Simulation summary

According to DFT (PBEsol), Si substituting for Zn in ZnSnSb2 (I-42d) (1 in 8) (remark: doubtful) has a cell spin magnetic moment of 0.479 μB and a maximum site-projected spin moment of 0.024 μB.

According to DFT (PBEsol), tetragonal CaBe$_{2}$N$_{2}$ (I4/mcm) has a calculated E$_{g}$ of 2.42 eV.